Simulation summary

Sn at the Σ5 (001) twist grain boundary in fcc Ir, substituting for Ir, 1.35 solute atoms per nm² by r2SCAN + Landauer transport (remark: this method missed its lab check on pure metals' clean boundaries; may not be converged) -> specific resistance added to the clean boundary's 0.136 fΩ m², specific resistance 0.740 fΩ m², mean electron reflection probability 60.0 %, Landauer conductance per area 0.8109 ×10¹⁵ S/m²
Zn at the Σ3 (112)[1-10] coherent twin boundary in bcc W, dopant on W site, 1.36 dopant atoms/nm² by LAK + Landauer transport (remark: the same calculation in r2SCAN missed its lab check on pure metals' clean boundaries; the functionals differ widely on the added resistance; may not be converged) -> specific resistance added to the clean boundary's 0.28 fΩ m², specific resistance 1.39 fΩ m², mean electron reflection probability 50.4 %, Landauer conductance per area 0.3629 ×10¹⁵ S/m²